Computed values

With M08-HX, we obtain for tetragonal GaB2N2P (I-4m2, #119) (at 3 gigapascals) a calculated band gap of 4.46 eV.
With HSE06, we obtain for cubic Ag3NbS4 (I-43m, #217) a calculated band gap of 1.87 eV.
With PBEsol, we obtain for tetragonal HfZrCB (P4/mmm, #123) a calculated band gap of 0.00 eV.
Calculations on tetragonal RbNa2CuSe2 (I4mm, #107) with HSE06 yield a calculated band gap of 2.68 eV.